Calculated properties

amorphous InGaZnO$_{4}$ (a-InGaZnO$_{4}$), O atom (bonded to 1 In, 1 Ga and 1 Zn; 3.13 Å from the defect) at interstitial H (charge -1; as H on metal; nearest metals In at 1.9 Å, In at 2.0 Å, Zn at 3.3 Å, Zn at 3.3 Å and Ga at 3.3 Å); LAK on r2SCAN geometries (remark: such values missed their lab check; a learned potential made the glass; usually not the lowest form at this charge); ¹⁷O NMR quadrupolar coupling parameter C_Q 5.66 MHz
amorphous In-Ga-Zn oxide (In:Ga:Zn = 2:1:1), O atom (bonded to 4 In; 3.64 Å from the defect) at an O vacancy (charge 0; the missing O was bonded to 1 In and 2 Ga; nearest metals Ga at 1.6 Å, Ga at 1.6 Å, In at 2.1 Å, Zn at 3.2 Å and In at 3.2 Å); r²SCAN (remark: such values missed their lab check; a learned potential made the glass); ¹⁷O NMR quadrupolar coupling parameter C_Q -2.50 MHz; electric field gradient asymmetry parameter 0.20
amorphous 1:1:4 indium-gallium-zinc oxide, O atom (bonded to 4 Zn; 3.11 Å from the defect) at an O vacancy holding one H (charge -1; as H on metal; the missing O was bonded to 1 Ga and 2 Zn; nearest metals Zn at 1.6 Å, Zn at 1.7 Å, Zn at 2.1 Å, Zn at 2.2 Å and Zn at 3.3 Å); LAK on r2SCAN geometries (remark: such values missed their lab check; a learned potential made the glass; it may ionize in a larger cell; metals trap two of the electrons, and in HSE06 such forms are almost never as stable as charge +1; includes a lasting rearrangement of the glass); ¹⁷O NMR quadrupolar coupling parameter C_Q 3.12 MHz
amorphous 1:1:2 indium-gallium-zinc oxide, O atom (bonded to 1 Ga and 3 Zn; 3.23 Å from the defect) at interstitial H (charge +1; as a hydroxyl; nearest metals Zn at 2.5 Å, Zn at 2.6 Å, In at 2.8 Å, Zn at 2.8 Å and Zn at 2.9 Å); LAK on r2SCAN geometries (remark: such values missed their lab check; a learned potential made the glass); ¹⁷O NMR quadrupolar coupling parameter C_Q 3.35 MHz
amorphous 3:2:1 indium-gallium-zinc oxide, O atom (bonded to 2 In and 1 Ga; 3.99 Å from the defect) at an O vacancy holding one H (charge -1; as H on metal; the missing O was bonded to 3 In and 1 Ga; nearest metals Ga at 1.6 Å, In at 1.7 Å, In at 2.3 Å, In at 2.5 Å and Ga at 3.7 Å); HSE06 on r2SCAN geometries (remark: such values missed their lab check; a learned potential made the glass; it may ionize in a larger cell; metals trap two of the electrons, and in HSE06 such forms are almost never as stable as charge +1); ¹⁷O NMR quadrupolar coupling parameter C_Q 6.12 MHz
amorphous In-Ga-Zn oxide (In:Ga:Zn = 5:1:6), O atom (bonded to 2 In and 1 Zn; 2.47 Å from the defect) at an O vacancy (charge +2; the missing O was bonded to 2 In and 2 Zn; nearest metals In at 2.2 Å, Zn at 2.2 Å, Zn at 2.2 Å, In at 2.3 Å and Zn at 3.6 Å); HSE06 on r2SCAN geometries (remark: such values missed their lab check; a learned potential made the glass; includes a lasting rearrangement of the glass); ¹⁷O NMR quadrupolar coupling parameter C_Q 6.58 MHz
amorphous 4:2:3 indium-gallium-zinc oxide, O atom (bonded to 1 In, 1 Ga and 1 Zn; 3.05 Å from the defect) at an O vacancy holding one H (charge -1; as H on metal; the missing O was bonded to 2 In and 2 Zn; nearest metals Zn at 1.8 Å, Zn at 1.9 Å, In at 2.1 Å, In at 2.5 Å and Zn at 3.6 Å); r²SCAN (remark: such values missed their lab check; a learned potential made the glass; it may ionize in a larger cell; metals trap two of the electrons, and in HSE06 such forms are almost never as stable as charge +1); ¹⁷O NMR quadrupolar coupling parameter C_Q 4.49 MHz; electric field gradient asymmetry parameter 0.09
amorphous InGaO_x (In/Ga = 1/1), O atom (bonded to 1 In and 2 Ga at 1.81 to 2.14 Å), defect-free, quenched sample 1; r²SCAN (remark: such values missed their lab check; a learned potential made the glass); ¹⁷O NMR quadrupolar coupling parameter C_Q 4.29 MHz; electric field gradient asymmetry parameter 0.61
amorphous Ga2O3, O atom (neighbours Ga at 1.83 Å (which has 4 O), Ga at 1.84 Å (4 O), Ga at 1.86 Å (4 O); 2.45 Å from the defect) at an O vacancy holding one H (charge +1; as H on metal; the missing O was bonded to 3 Ga; nearest metals Ga at 1.8 Å, Ga at 1.8 Å, Ga at 2.6 Å, Ga at 3.1 Å and Ga at 3.4 Å); LAK on r2SCAN geometries (remark: such values missed their lab check; a learned potential made the glass); ¹⁷O NMR quadrupolar coupling parameter C_Q 5.67 MHz; electric field gradient asymmetry parameter 0.52
amorphous InZnO_x (In/Zn = 1/2), O atom (bonded to 2 In and 2 Zn; 2.87 Å from the defect) at interstitial H (charge -1; as H on metal; nearest metals Zn at 1.6 Å, Zn at 1.8 Å, Zn at 2.3 Å, Zn at 3.1 Å and In at 3.3 Å); HSE06 on r2SCAN geometries (remark: such values missed their lab check; a learned potential made the glass; usually not the lowest form at this charge; includes a lasting rearrangement of the glass); ¹⁷O NMR quadrupolar coupling parameter C_Q 4.06 MHz
amorphous 5:1:3 indium-gallium-zinc oxide, O atom (bonded to 1 In, 1 Ga and 2 Zn; 3.17 Å from the defect) at interstitial H (charge +1; as a hydroxyl; nearest metals Zn at 2.2 Å, Ga at 2.5 Å, In at 2.7 Å, In at 2.7 Å and In at 2.7 Å); HSE06 on r2SCAN geometries (remark: such values missed their lab check; a learned potential made the glass; the structure isn't a minimum in HSE06); ¹⁷O NMR quadrupolar coupling parameter C_Q 3.15 MHz
amorphous 1:3:2 indium-gallium-zinc oxide, O atom (bonded to 2 In and 1 Ga at 1.81 to 2.18 Å), defect-free, quenched sample 2; r2SCAN with semicore states (remark: such values missed their lab check; a learned potential made the glass); ¹⁷O NMR quadrupolar coupling parameter C_Q 3.66 MHz
amorphous Ga-Zn oxide (Ga:Zn = 5:1), O atom (neighbours Ga at 1.88 Å (which has 4 O), Ga at 1.98 Å (4 O), Ga at 2.05 Å (5 O), Zn at 2.15 Å (4 O); 3.74 Å from the defect) at an O vacancy holding one H (charge -1; as H on metal; the missing O was bonded to 3 Ga; nearest metals Ga at 1.3 Å, Ga at 2.0 Å, Ga at 2.4 Å, Ga at 3.0 Å and Ga at 3.5 Å); HSE06 on r2SCAN geometries (remark: such values missed their lab check; a learned potential made the glass; metals trap two of the electrons, and in HSE06 such forms are almost never as stable as charge +1); ¹⁷O NMR quadrupolar coupling parameter C_Q 2.17 MHz; electric field gradient asymmetry parameter 0.65
amorphous 3:1:2 indium-gallium-zinc oxide, O atom (bonded to 2 In and 2 Zn; to 1 In, 1 Ga and 2 Zn without the defect; 3.48 Å from the defect) at interstitial H (charge -1; as a hydroxyl; nearest metals In at 2.6 Å, In at 2.6 Å, Ga at 2.7 Å, Zn at 2.8 Å and In at 3.1 Å); r²SCAN (remark: such values missed their lab check; a learned potential made the glass; it may ionize in a larger cell; metals trap two of the electrons, and in HSE06 such forms are almost never as stable as charge +1); ¹⁷O NMR quadrupolar coupling parameter C_Q 3.18 MHz; electric field gradient asymmetry parameter 0.40